Calculated properties

interstitial O in amorphous In-Ga-Zn oxide (In:Ga:Zn = 2:1:1), charge -1, with O bonded to Ga at 1.94 Å, Ga at 1.98 Å, In at 2.29 Å; r2SCAN (remark: a learned potential made the glass; a lower form of another sort isn't counted); AIM charge q(O) of that atom: -1.06 e
O_i in a-Ga-Zn-O (Ga:Zn = 1:2), charge -1, with O bonded to Ga at 1.83 Å, Zn at 1.95 Å, Zn at 2.00 Å; r2SCAN (remark: a learned potential made the glass; a lower form of another sort isn't counted); AIM charge q(O) of that atom: -1.24 e